Simulation summary

According to r2SCAN+U, Ni₂Ti₃V(PO₄)₆ (P1, triclinic) has a m_h* at 2° from [111] of 44 m_0.
At the r2SCAN+U+rVV10 level, CoGaBrCl₄ (P1̄, triclinic) shows a m_h* at 7° from [11̄0] of 0.87 m_0 and a m_h* at 7° from [110] of 6.7 m_0.
According to r2SCAN meta-GGA, KEuP4O12 (P21/c) has a hole effective mass along the a axis of 22 m_0.
At the r2SCAN meta-GGA level, Rb2Ag(BF4)F2 (P1) shows a m*_h,b of 7.6 m_0 and a hole effective mass along the a axis of 24 m_0.
According to r2SCAN+rVV10, TlYMgCl₆ (P3̄1c, trigonal) has an effective hole mass parallel to the ab plane of 1.2 m_0 and a hole effective mass along the c axis of 0.71 m_0.
According to r2SCAN+rVV10, Ca2ZnBiAs (P21/m) has a m*_h,b of 0.053 m_0, a hole effective mass m_h* at 7° from [100] of 0.58 m_0 and a m* of holes at 7° from the normal to (001) of 0.69 m_0.
According to r2SCAN meta-GGA, Na₆ZnO₄ (P6₃mc, hexagonal) has an effective hole mass parallel to the ab plane of 11 m_0 and a hole effective mass along the c axis of 2.3 m_0.
According to r2SCAN+rVV10, ZrSe₂Br₂ (C2/m, monoclinic) has a m_h* at 5° from [101] of 0.88 m_0, a m_h* at 3° from [101̄] of 4.1 m_0 and a m*_h,b of 21 m_0.
According to r2SCAN+rVV10, C₁₂H₁₇ClN₄O (P1̄, triclinic) has a hole effective mass m_h* at 11° from [100] of 2.0 m_0, a m* of holes at 12° from the normal to (001) of 8.0 m_0 and an effective hole mass at 2 degrees from the direction perpendicular to the a–c plane of 41 m_0.
According to r2SCAN+U, AgBiFe₂O₆(O₂) (P1, triclinic) has a m_h* at 17° from [011̄] of 2.6 m_0, a m_h* at 8° from [111] of 3.2 m_0 and a m_h* (22° from a*) of 6.9 m_0.
At the r2SCAN+rVV10 level, Li₄PrEr₃Te₈ (R3̄m, rhombohedral) shows an effective hole mass parallel to the ab plane of 1.1 m_0 and a hole effective mass along the c axis of 0.30 m_0.
At the r2SCAN+U level, Ca₃Co₄O₉ (P1, triclinic) shows a hole mass 8° off the c-axis of 13 m_0 and a hole effective mass m_h* at 8° from [100] of 32 m_0.
According to r2SCAN+rVV10, KCuPuSe₃ (Cmcm, orthorhombic) has a hole effective mass along the c axis of 1.1 m_0 and a hole effective mass along the a axis of 5.8 m_0.
At the r2SCAN meta-GGA level, BaCu₂SnS₄ (CBTS) (C2, monoclinic) shows a m_h* at 7° from [101̄] of 1.4 m_0, a m*_h,b of 1.4 m_0 and a m_h* at 19° from [101] of 7.1 m_0.
According to r2SCAN+U, Mn₂(CO₃)₃ (manganese(III) carbonate) (P1, triclinic) has an effective hole mass along a direction 10 degrees from the crystallographic b axis of 2.5 m_0, a m* of holes at 14° from the normal to (001) of 8.6 m_0 and a m_h* (13° from a*) of 30 m_0.
At the r2SCAN meta-GGA level, CuGaAlO₄ (P4₁22, tetragonal) shows a hole effective mass along the c axis of 22 m_0.
According to r2SCAN meta-GGA, LiAgGaF5 (C2/c) has a m_h* at 17° from [101] of 5.9 m_0 and a m*_h,b of 28 m_0.
At the r2SCAN meta-GGA level, Sc₂Pd₂BiSb (Pm, monoclinic) shows a m*_h,b of 0.33 m_0, a m_h* (14° from a*) of 0.34 m_0 and a hole mass 14° off the c-axis of 0.37 m_0.
At the r2SCAN meta-GGA level, PbZrGeO5 (C2/c) shows a m*_h,b of 0.76 m_0, a m_h* (19° from a*) of 1.1 m_0 and a hole mass 19° off the c-axis of 2.5 m_0.
At the r2SCAN meta-GGA level, Cs3NaMg2Pb2 (Pm) shows a m_h* at 19° from [101̄] of 0.87 m_0, a m*_h,b of 2.8 m_0 and a m_h* at 17° from [101] of 4.5 m_0.
According to r2SCAN meta-GGA, BaNd₂In₂O₇ (P4₂/mnm, tetragonal) has an effective hole mass parallel to the ab plane of 0.66 m_0.
According to r2SCAN+rVV10, C7H7Ag2BrO8S (P-1) has a m_h* at 10° from [101̄] of 4.9 m_0 and a m_h* at 16° from [101] of 10 m_0.
At the r2SCAN+rVV10 level, Ge₃TeSe₂ (P3m1, trigonal) shows an effective hole mass parallel to the ab plane of 0.26 m_0 and a hole effective mass along the c axis of 1.0 m_0.
According to r2SCAN meta-GGA, Eu2SF2 (P-3m1) has an effective hole mass parallel to the ab plane of 21 m_0.